Computed values

- Bi2AgLiSe4 (No. 10): PBEsol mean atomic volume 23.7 Å^3/atom
- C6H8Al2O4 (No. 2), +2% uniaxial strain along [001], other dimensions held: PET-OMat-S+D3(BJ) (machine-learned potential) strain energy per atom 0.599 meV/atom, uniaxial normal stress (compression negative) 0.964 GPa
- Al2Hf6O (No. 164): PBEsol mean atomic volume 18.0 Å^3/atom
- ZnSnPb2S4 (No. 6), at 4 GPa: LDA calculated band-gap energy 0.71 eV
- VTaNb3N5 (No. 8), -1% biaxial strain in the (001) plane: PBEsol mean atomic volume 10.1 Å^3/atom
- K2Se5 (No. 12), at 1 GPa: PBE0 calculated band-gap energy 2.14 eV
- Pt10Mg2As3P (No. 5), on the lattice of Mg2Ni10As3P: r2SCAN density of states within about 0.4 eV of the Fermi energy 0.323 states/eV per atom
- CuPdRh6 (No. 12), +1.5% biaxial strain in the (001) plane: HSE06 density of states within about 0.4 eV of the Fermi energy 0.893 states/eV per atom